Simulation summary

At the r2SCAN shifted to the HSE06 gap level, SmBi2O4I (P4/mmm) shows a static refractive index n(0) of 2.42, an electronic part of the relative permittivity (εel) of 5.86, a refractive index n (λ = 589 nm) of 2.58, a birefringence in the long-wavelength limit of 0.118, a refractive-index anisotropy at 589 nm of 0.156 and a direct absorption onset at α = 1 μm⁻¹ of 2.59 eV.